First-principles data

formula, system, theory, remark, result
filled beta-Mn-type Mo3Pd2N, after r2SCAN structural relaxation, r²SCAN+SOC, -, G/A (ballistic) across (001) 0.144 ×10¹⁵ S/m²; G/A (ballistic) across (110) 0.134 ×10¹⁵ S/m²; G/A (ballistic) across (111) 0.138 ×10¹⁵ S/m²
"free-standing ZrO2 slab (parent phase: antipolar orthorhombic Pbca, orientation: (100), cation layers: 6)", "hkl in the 10.1 × 5.3 × 5.1 Å cell setting, 1 H2O/27 Å² adsorbed on each face", PBEsol on r²SCAN+rVV10 geometries, the same calculation in r2SCAN+rVV10 missed its lab check, "surface energy σ (mean of both faces, relative to the crystal and free H2O at 0 K) 0.69 J/m2; energy of adsorption on the initially bare film, per H2O (negative when energetically favoured) -1.725 eV"
gas-phase reaction WCl5(SMe2) → WCl5 + Me2S, -, ωB97M(2)//PBE0-D3(BJ), this method missed its lab check; spin-orbit coupling is treated only roughly, BDE at 298 K 99.2 kJ mol⁻¹
clean (100) surface of MgO, "reaction Mg* + 2 Hacnac(g) → Mg vacancy holding 2 H + Mg(acnac)2(g) (acnac = 4-iminopent-2-en-2-olate) at a top Mg atom (originally bonded to 5 O), surface unit cell of 1.41 nm²", HSE06-D3(BJ)//r²SCAN+rVV10, r2SCAN+rVV10 missed its lab check on which materials etch, ΔE_overall per atom removed 0.79 eV